Computed values

At the DD-PBE0 + transition-state theory with r2SCAN prefactors level, amorphous gallium zinc oxide (Ga:Zn = 2:1 in atomic ratio) with interstitial hydrogen (structure 4, 168 atoms per cell) (remark: a learned potential made the glass; the activation energy is too high, to judge by measurements) shows an effective activation energy of defect diffusion, charge state +1, 100 to 400 °C of 1.43 eV and a log10 of the Arrhenius prefactor of the diffusivity in cm²/s for charge +1 between 100 and 400 °C of -0.6. At the harmonic transition-state theory on rev-vdW-DF2 level, the step c-[CH(O)CH<sub>2</sub>CH<sub>2</sub>CHCHCH](ad) → chd(ad) + O(ad) on the (110) facet of Mo (chd: 1,3-cyclohexadiene) (remark: this method missed its lab check on barriers) shows a log10(k<sub>1</sub>/s⁻¹), forward step, T = 200 °C of 9.9, a log10(k<sub>1</sub>/s⁻¹), forward step, T = 300 °C of 10.6, a log10(k<sub>1</sub>/s⁻¹), forward step, T = 400 °C of 11.1 and a log10 k<sub>b</sub> (s⁻¹ per site, unit coverages) at 300 °C of -2.0.